With DFT-LDA, we obtain for rhombohedral KRb₃BeP₂ (R3m, #160) a conduction-band effective mass of 0.29 m_e.